Crystal, Space group, System, Functional, Remark, Result
Ir2FeV, "Pmmm, no. 47", -, r²SCAN, doubtful, compression modulus 260 GPa
Sn2CdPbSe4, "Imma, no. 74", -, optB88-vdW, doubtful: it includes the strain energy of another functional's geometry, enthalpy of formation -0.5 eV per atom
FeI3, "P-31m, no. 162", -, BEEF-vdW, -, magnetic moment per atom 1.2 Bohr magnetons per atom
SnIn2BaO6, "R-3, no. 148", -, HSE, -, calculated band-gap energy 4.0 eV
MgCd3SSe3, P3m1, -, HSE, -, calculated band-gap energy 2.1 eV
ZrSi2, "P6_422, no. 181", fixed TaSi2 cell, WC, -, average DOS within approximately ±0.2 eV of the Fermi level 0.438 states/eV per atom
Al7Ni2Nb2Ta, "Cm, no. 8", biaxially strained by +2% in the (100) plane, MACE-MPA-0 (machine-learned potential), -, volume 15 Å³/atom
IrBaK2O4, "I-4m2, no. 119", biaxially strained by +2% in the (001) plane, r²SCAN, -, calculated band-gap energy 1.1 eV
Ba2Au4Zn3Ga, P-4m2, +4.5% biaxial strain in the (001) plane, HSE, -, calculated band-gap energy 0.0 eV
Al8Ni2Co, "P-1, no. 2", fixed CoNi2Sn8 cell, MACE-MPA-0 (machine-learned potential), -, Voigt–Reuss–Hill shear modulus 11.53 GPa; VRH Young's modulus 26.63 GPa; ν_VRH 0.155; longitudinal sound velocity vl (polycrystalline) 3.248 km/s; transverse wave speed cT in a polycrystalline solid 2.076 km/s; Debye temperature derived from elastic moduli 241.9 K
ZrCuLa3S7, "P6_3, no. 173", -, HSE, -, enthalpy of formation -2.0 eV per atom
Al3S2, "R-3m, no. 166", -, MACE-MPA-0 (machine-learned potential), -, compression modulus 40 GPa